DFT results

| formula | method | energy relative to the starting structure [eV] |
|---|---|---|
| Si: silicon with 3 O and 1 Si added, structure 4c529a | PBEsol | -1.31 |